Simulation summary

r2SCAN+rVV10 predicts that the reaction La-O + H2S → La-SH + H-O of one molecule with one La-O bond in amorphous La2Si2O7 (at one 2.43 Å bond picked as typical, with the attacked La bonded to 6 O, and the leaving O to 1 Si and 2 La at angles of 116° and 136° to the bond, at the transition state) (remark: a learned potential made the glass; other bonds change too; the attacked bond doesn't fully break; a higher saddle may lie on the way) has a q_Bader(attacked La) of 2.18 e, a QTAIM charge of the leaving O atom of -1.48 e, an AIM charge on the sulfur atom from the reactant molecule of -0.61 e and an AIM charge on the hydrogen atom being transferred of 0.55 e.